First-principles data

amorphous oxide of In and Ga in the atomic ratio 3:1, In atom (bonded to 6 O; 2.88 Å from the defect) at an O vacancy holding two H (charge 0; as two H on metals; the missing O was bonded to 2 In and 2 Ga; nearest metals Ga at 2.1 Å, In at 2.1 Å, Ga at 2.2 Å, In at 2.5 Å and Ga at 3.3 Å) by r2SCAN (remark: not checked against measurements; a learned potential made the glass; with the core hole its sign may differ) → initial-state In 1s binding-energy shift (relative to its element's mean in the defect-free film) -0.17 eV, initial-state In 1s binding-energy shift (relative to the same atom without the defect) 0.18 eV
gas-phase reaction BMe2(OSiMe3) → BMe2 + OSiMe3 by ωB97M-V//PBE0-D3(BJ) (remark: not checked against measurements) → bond dissociation enthalpy at 298 K 627.5 kJ/mol, Gibbs energy of reaction at 298 K and 1 bar 572 kJ/mol, Gibbs energy of reaction at 500 K and 1 bar 532 kJ/mol, Gibbs energy of reaction at 700 K and 1 bar 492 kJ/mol
CH3C(CH3)N* dissociation to CH3C(CH2)N* + H* on the CoSi(100) surface exposing both Co and Si by optB88-vdW//rev-vdW-DF2 (remark: the same calculation in rev-vdW-DF2 missed its lab check) → activation barrier from the adsorbed reactant 1.00 eV
N2H4* dissociation to NH2NH* + H* on the TiN(100) surface exposing both N and Ti by RPBE//rev-vdW-DF2 → activation barrier from the adsorbed reactant 0.76 eV, energy of the transition state relative to the gas-phase reactant 0.48 eV
bare tungsten(110), trimethylaluminium adsorbed on a full inhibitor layer of acetic acid (bound by AcOH → C2H3O2* + ½ H2; 7.4 per nm²), 1.48 nm² periodic slab model by transition-state theory on r2SCAN+rVV10 (remark: not checked against measurements; with estimated vibrations) → Arrhenius activation energy of molecular desorption (250 °C) 1.31 eV, log10 of the prefactor of molecular desorption in s⁻¹ (250 °C) 19.3, log10 of the rate constant of molecular desorption in s⁻¹ (150 °C) 3.7, log10 of the rate constant of molecular desorption in s⁻¹ (250 °C) 6.7, log10 of the rate constant of molecular desorption in s⁻¹ (350 °C) 8.7
an O vacancy holding one H in amorphous In-Zn oxide (In:Zn = 1:3), mean over sites by DD-PBE0 (remark: a learned potential made the glass; not checked against measurements; some of its traps are shallow in r2SCAN, and may ionise in a larger cell) → transition level below conduction band (+1/-1) -0.72 eV, transition level below conduction band (+1/-1, after any downhill hop at each charge) -0.78 eV
gaseous ZnMe(NiPr2), name: (diisopropylamido)(methyl)zinc by ωB97X-D3(BJ) → Zn-C distance (center to ligand) 1.933 Å, Zn-N distance 1.827 Å, C-Zn-N angle 180 degrees
amorphous oxide of In and Zn in the atomic ratio 2:1, metal with a share of the trapped electrons at an O vacancy (charge 0) by r2SCAN (remark: such values missed their lab check, which had only other elements; a learned potential made the glass; some sites may ionize in a larger cell) → size of the quadrupole coupling C_Q of ¹¹⁵In (mean over 7 sites where that is In) 196 MHz, size of the quadrupole coupling C_Q of ¹¹⁵In (lowest of 7 sites where that is In) 132 MHz, size of the quadrupole coupling C_Q of ¹¹⁵In (highest of 7 sites where that is In) 245 MHz, scatter (1σ) of the size of the quadrupole coupling C_Q of ¹¹⁵In (over 7 sites where that is In) 45 MHz